Simulation summary

chromium disilicide [#225] / PW91 / net moment: 1.0 μB/atom
InGaTe2 [P-6m2] / PBE+D3(BJ) / volume: 32 Å³/atom
Ge5Si11 [#6] / PBE / mean electron mass: 0.27 m_e
InScZnO4 [#160], +2% biaxial (0001) strain at constant perpendicular cell length / SevenNet-l3i5 (machine-learned potential) / energy relative to the unstrained cell: 11.05 meV/atom / mean in-plane stress, positive in tension: 6.455 GPa